Simulation summary

Compound & Case & Method & Remark & Net s spin on the atom (in its PAW sphere) [electrons] & Net p spin on the atom (in its PAW sphere) [electrons] & Net d spin on the atom (in its PAW sphere) [electrons] \\
\hline
a-InGaZnO4 model prepared by cooling at 3 K/ps & In atom (neighbours O at 2.11, 2.12, 2.14, 2.19, 2.23 and 2.52 Å; nearest metal Zn at 3.21 Å; 2.56 Å from the defect) at interstitial H (charge 0; as H on metal; nearest metals Zn at 1.8 Å, Zn at 2.1 Å, In at 2.6 Å, Zn at 2.8 Å and In at 3.1 Å) & HSE06 on r2SCAN geometries & a learned potential made the glass; the structure isn't a minimum in HSE06; this form is never the stable one in HSE06 & -0.003 & -0.004 & -0.001 \\